Calculated properties

InGaZnO4 in a low-density amorphous state at 5.24 g/cm³, O atom (bonded to 1 In and 3 Zn; 3.22 Å from the defect) at interstitial H (charge +1; as a hydroxyl; nearest metals Zn at 2.4 Å, In at 2.6 Å, Zn at 2.6 Å, Zn at 2.8 Å and In at 2.9 Å) | r2SCAN (remark: not checked against measurements; a learned potential made the glass; without the cell's charged background, about 0.2 eV higher per unit of positive charge; with the core hole its sign may differ) | O 1s binding energy shift in the initial-state approximation, relative to the O mean in the pristine film: 0.12 eV | O 1s BE shift (initial state only, same atom, defective minus pristine): 0.15 eV